* AlAu4Ag3 [P4/mmm]: r2SCAN mean atomic volume 17.1 Å^3/atom
* HfOS (hafnium oxysulfide) [P213]: r2SCAN O NQCC (absolute value) 1.60 MHz, highest nuclear quadrupole resonance frequency of oxygen 0.479 MHz, principal component of the electric field gradient at the sulfur site -1.93 ×10²¹ V/m², asymmetry parameter of the electric field gradient at S 0.00, S NQCC (absolute value) 3.23 MHz, highest nuclear quadrupole resonance frequency of sulfur 1.62 MHz
* RhLa5Se4 [I4/mmm]: r2SCAN+rVV10 average imaginary part of the interband relative permittivity (800–2500 nm) 19
* C7H6ClNO5 [P21]: r2SCAN + spin-orbit coupling VB spin splitting 3 meV, conduction band spin-splitting energy 0.00 meV
* W2BiO2Cl8 [P-1]: r2SCAN+U+rVV10 nearest-neighbour bond length d(W–O) 1.85 Å, nearest-neighbour bond length d(W–Cl) 2.33 Å, nearest-neighbour bond length d(Bi–Cl) 2.45 Å
* Fr2GaAlSe4 [C2]: r2SCAN+rVV10 calculated E_g 2.93 eV
* Sn2GaSr2 [C2/m]: r2SCAN elastic modulus c46 -5.4 GPa
* MoCr3Se8 [Pm]: r2SCAN+rVV10 elastic modulus c11 134 GPa, elastic modulus c12 36.1 GPa, elastic modulus c13 14.2 GPa, elastic modulus c22 133 GPa, elastic modulus c23 13.3 GPa, elastic modulus c33 40.0 GPa
* AlBiO3 [Pnma]: r2SCAN calculated E_g (direct) 3.11 eV, calculated energy gap including spin-orbit interaction 2.31 eV
* Mo3ZrNa2O12 [C2/c]: r2SCAN elastic modulus c44 39.2 GPa, elastic modulus c55 28.7 GPa, elastic modulus c66 25.2 GPa, elastic modulus c15 -7.4 GPa, elastic modulus c25 -8.7 GPa, elastic modulus c35 -6.4 GPa
* ReHgK2Cl8 [P2/m]: r2SCAN+rVV10 Re NQCC (absolute value) 307 MHz, highest nuclear quadrupole resonance frequency of rhenium 91.4 MHz
* SnGa3In12 [Pmmm]: r2SCAN mean atomic volume 24.9 Å^3/atom
* In7Au4La3 [C2/m]: r2SCAN average QTAIM charge of La 1.53 e, average QTAIM charge of Au -1.29 e, average QTAIM charge of In 0.08 e
* Ga10PtLa2 [I4/mmm]: r2SCAN calculated energy gap including spin-orbit interaction 0.00 eV
* Sc2PS [R-3m]: r2SCAN average Bader volume of Sc 10.6 Å³, average Bader volume of P 26.5 Å³, average Bader volume of S 25.5 Å³
* Tl2MnSiSe4 [I-42m]: r2SCAN+rVV10 mean atomic volume 25.9 Å^3/atom